Calculated properties

monoclinic ordered Ge0.5Si0.5O2 (P21), -0.8% uniaxial strain along [001] by mBJ => hole mass (harmonic mean over directions) 3.711 m_e
GaBP2 (P-4m2) by AM05 => hole mass (harmonic mean over directions) 0.236 m_e
monoclinic ordered W0.5Mo0.5S1.25Se0.75 (Pm), +2.4% uniaxial strain along [100], other dimensions held by GFN1-xTB (tight binding) => hole mass (harmonic mean over directions) 0.965 m_e, energy relative to the unstrained cell 5.118 meV/atom, uniaxial stress, positive in tension 3.684 GPa
orthorhombic Ag2Cu2OS (Cmm2), -1% uniaxial strain along [100] by DFT (PBE) => hole mass (harmonic mean over directions) 0.378 m_e, energy relative to the unstrained cell 0.144 meV/atom, uniaxial stress, positive in tension -0.198 GPa
orthorhombic lead bismuth tantalum oxide Pb2BiTaO6 (Pmm2), at 1.5 GPa by DFT (PBEsol) (remark: doubtful) => hole mass (harmonic mean over directions) 1.232 m_e
hexagonal SeTeW (P-6m2), +1% biaxial strain in the (0001) plane by GLLB-SC => hole mass (harmonic mean over directions) 0.568 m_e
cubic tin oxide SnO2 (Fd-3m) by GLLB-SC (remark: doubtful) => hole mass (harmonic mean over directions) 3.048 m_e
trigonal lanthanum scandium oxide LaScO3 (P3m1) by LAK => hole mass (harmonic mean over directions) 2.086 m_e
rhombohedral OSr2Te (R-3m) by DFT (PBE) => hole mass (harmonic mean over directions) 0.391 m_e
In3GaO6 (R32), +1.5% biaxial strain in the (10-10) plane by DFT (PBEsol) (remark: doubtful) => hole mass (harmonic mean over directions) 1.669 m_e
orthorhombic manganese sulfide MnS (Cmc21) by DFT (PBEsol) (remark: doubtful) => hole mass (harmonic mean over directions) 1.192 m_e
orthorhombic tantalum oxide Ta2O5 (Cmmm), +1.6% uniaxial strain along [100] by DFT (PBE) => hole mass (harmonic mean over directions) 2.138 m_e
hexagonal silver gold scandium oxide AgAuSc2O4 (P-6m2) by revPBE => hole mass (harmonic mean over directions) 0.598 m_e
ferroelectric LiNbO3 (R3c), -2% uniaxial strain along [11-20] by DFT (PBEsol) => hole mass (harmonic mean over directions) 1.803 m_e, energy relative to the unstrained cell 2.485 meV/atom, uniaxial stress, positive in tension -3.500 GPa
hexagonal ordered Na0.5Li0.5Se (P63/mmc) by DFT (PBEsol) => hole mass (harmonic mean over directions) 0.645 m_e
tetragonal strontium lanthanum gallium oxide SrLaGaO4 (I4mm), -0.75% biaxial strain in the (110) plane by PBE+D3 (remark: doubtful) => hole mass (harmonic mean over directions) 2.316 m_e